Computed values

TaCr2B6 (P6/mmm)
functional: r2SCAN
shortest B–B distance: 1.70 Å
shortest Cr–B bond length: 2.35 Å
shortest Ta–B bond length: 2.38 Å